According to r2SCAN+rVV10, the band of the Si-O stretch of OH bonded to Ru and Si (one mode per cell) at the reacting site after the step O-Ru(EtCp)* + N2H4 → O-Ru(NHNH2)* + EtCpH (earlier: Ru(EtCp)(dmpd) binds at O-H and loses dmpd as Hdmpd; dmpd = 2,4-dimethylpentadienyl) on SiO2(101) (α-cristobalite, 4.9 single silanols/nm²) (1.6 nm² cell) (remark: such values missed their lab check in r2SCAN+rVV10; the product may have lower forms) has a harmonic wavenumber of 856 1/cm and a vibrational wavenumber in the harmonic approximation with hydrogen exchanged for deuterium of 854 1/cm.